At the WC level, trigonal InAl$_2$Sb$_3$ [P3m1] (+1% strain along the [0001] axis, no transverse cell relaxation) shows a computed smallest valence-to-conduction band gap at the same k-point of 0.524 eV.

At the vdW-DF level, a 2D sheet of BaSb$_2$Te$_4$ (using the PbSb$_2$Te$_4$ cell parameters) shows a computed bandgap of 0.95 eV.

According to HSE06@PBE, orthorhombic dipotassium triselenide [Cmc2$_1$] has a computed smallest valence-to-conduction band gap at the same k-point of 1.456 eV.

At the GGA-PBE level, MnCuCd2 [P4/mmm] (on the lattice of MnCuZn2) shows an electronic DOS in a window of about ±0.2 eV centered on the Fermi energy of 0.468 states/eV per atom, a spin polarization around the Fermi energy of -33.52 % and a max. atomic spin moment m$_s$ of 2.662 μ_B.